We ran WC on Ba₄Sb₂O in I4mm and found that its theoretical Eg^dir is 0.616 eV.